IrCoGa2(110) surface [P4/mmm], 8.3 Å film
functional: HSE06 hybrid DFT
computed band gap: 0.00 eV

WMo3Se5Te3 [Pm], I(Te) (site 2 of 3), 1 in 6
functional: rVV10
substitution energy: 0.64 eV

L12 VRh3
functional: r2SCAN meta-GGA
lattice constant a: 3.774 Å
density: 11.11 g/cm³
mean distance to the nearest neighbour: 2.668 Å
shortest distance between two atoms: 2.668 Å
experiment: a = 3.795 Å (L1_2)

Pd4Ag3 [I4/mmm]
functional: PBEsol+DMFT
computed band gap: 0.00 eV